Compound & Space group & Functional & Calculated band gap E_g [eV] \\
\hline
Ba₃NpO₆ & No. 12 & HSE06 hybrid DFT & 4.10 \\
Rb2CoH5 & P4/mmm & HSE06 hybrid DFT & 3.12 \\
Ca(VO)2(PO4)2 & Fdd2 & HSE06 hybrid DFT & 3.28 \\
Cs2Cu2HfTe4 & C222 & HSE06 hybrid DFT & 1.98 \\
scandium(II) oxide (ScO) & No. 59 & HSE06 hybrid DFT & 0.00 \\
FeZr₆Cl₁₅ & No. 229 & HSE06 hybrid DFT & 0.55 \\
SrAuAl₄Ge₂ & No. 166 & r2SCAN meta-GGA & 0.00 \\
YAl₂CmO₆ & No. 44 & HSE06 hybrid DFT & 5.04 \\
C₁₁H₁₁IN₂O₂ & No. 2 & HSE06 hybrid DFT & 2.69 \\
NaTl₂V₃F₁₂ & No. 166 & HSE06 hybrid DFT & 3.02 \\
C₉H₁₂CuN₄O₆ & No. 2 & r2SCAN+rVV10 & 1.91 \\
NbPd₂Cu₂ & No. 12 & r2SCAN meta-GGA & 0.00 \\